formula & space group & method & result \\
\hline
Cs4Ag6S5 & P31m & r2SCAN+rVV10 shifted to the HSE06 gap & n$_{o}$(589 nm) 2.22; n$_{c}$(589 nm) 2.14 \\
triclinic Bi$_{4}$CoFe$_{3}$O$_{12}$ & P1 & r2SCAN+U shifted to the HSE06 gap & refractive index at 589 nm in a direction 33° from the a axis 2.54; refractive index at 589 nm in a direction 45° from the b axis 2.63; index of refraction at 589 nm along another principal axis inclined at 45° to b 2.72 \\
triclinic Lu$_{2}$V$_{2}$O$_{7}$ & P1 & r2SCAN+U shifted to the HSE06 gap & n at 589 nm along the indicatrix axis 40° from the crystallographic c axis 2.29; refractive index at 589 nm in a direction 36° from the a axis 2.12; refractive index at 589 nm in a direction 44° from the b axis 2.18 \\
rhombohedral Cs$_{3}$Ho$_{3}$PuS$_{8}$ & R$\bar{3}$m & r2SCAN+rVV10 shifted to the HSE06 gap & n$_{o}$(589 nm) 2.48; n$_{c}$(589 nm) 2.13 \\
orthorhombic CaTi$_{3}$O$_{7}$ & Pnma & r2SCAN shifted to the HSE06 gap & real part of the refractive index for E ∥ a at 589 nm 2.11; refractive index for 589 nm light polarised parallel to the b-axis 1.92; n$_{c}$(589 nm) 1.90 \\
hexagonal NaGaGe & P6$_{3}$/mmc & r2SCAN shifted to the HSE06 gap & n$_{o}$(589 nm) 3.91; n$_{c}$(589 nm) 1.48 \\
monoclinic Li$_{6}$NBr$_{3}$ & P2$_{1}$/c & r2SCAN shifted to the HSE06 gap & refractive index at 589 nm in a direction 13° from the a axis 1.89; refractive index for 589 nm light polarised parallel to the b-axis 1.90; n at 589 nm along the indicatrix axis 48° from the crystallographic c axis 1.90 \\
monoclinic Ba$_{3}$SrPu$_{2}$O$_{9}$ & C2/m & r2SCAN shifted to the HSE06 gap & refractive index nearly perpendicular to (100) at a wavelength of 589 nm 2.10; n at 589 nm along the indicatrix axis 3° from the crystallographic c axis 2.10; refractive index for 589 nm light polarised parallel to the b-axis 2.12 \\
trigonal TlSrPuCl$_{6}$ & P$\bar{3}$1c & r2SCAN+rVV10 shifted to the HSE06 gap & n$_{o}$(589 nm) 1.70; n$_{c}$(589 nm) 1.67 \\
CoSnTeO6 & P-31c & r2SCAN+U shifted to the HSE06 gap & n$_{o}$(589 nm) 2.05; n$_{c}$(589 nm) 1.98 \\
Ba4BiScTi4O15 & Cmmm & r2SCAN shifted to the HSE06 gap+SOC & real part of the refractive index for E ∥ a at 589 nm 2.48; refractive index for 589 nm light polarised parallel to the b-axis 2.50; n$_{c}$(589 nm) 2.49 \\
monoclinic NaMn$_{3}$(HPO$_{4}$)$_{2}$(PO$_{4}$) & C2/c & r2SCAN+U shifted to the HSE06 gap & n at 589 nm along the indicatrix axis 51° from the crystallographic c axis 1.65; refractive index at 589 nm in a direction 27° from the a axis 1.66; refractive index for 589 nm light polarised parallel to the b-axis 1.69 \\
triclinic V$_{6}$O$_{7}$F$_{5}$ & P1 & r2SCAN+U shifted to the HSE06 gap & refractive index at 589 nm in a direction 22° from the a axis 2.59; refractive index at 589 nm in a direction 28° from the b axis 2.62; n at 589 nm along the indicatrix axis 17° from the crystallographic c axis 2.87 \\
tetragonal Na$_{2}$SrIrO$_{4}$ & I$\bar{4}$m2 & r2SCAN shifted to the HSE06 gap & n$_{o}$(589 nm) 2.36; n$_{c}$(589 nm) 1.83 \\
triclinic Ba$_{4}$Ge$_{2}$Te$_{5}$Se$_{3}$ & P1 & r2SCAN+rVV10 shifted to the HSE06 gap & refractive index at 589 nm in a direction 18° from the a axis 2.74; refractive index at 589 nm in a direction 24° from the b axis 2.92; n$_{c}$(589 nm) 3.16 \\
rhombohedral SrAl$_{2}$O(BO$_{3}$)$_{2}$ & R$\bar{3}$c & r2SCAN shifted to the HSE06 gap & n$_{o}$(589 nm) 1.55; n$_{c}$(589 nm) 1.51 \\